DFT results

Calculations on a neutral Ge vacancy in GeSe2 in Fdd2 (Ge-rich) with r²SCAN+rVV10 yield a formation energy of 1.6 eV.
With r²SCAN+rVV10, we obtain for a neutral vacant sulfur site in CdSc₂S₄ in Fd-3m (S-rich) a formation energy of 3.6 eV.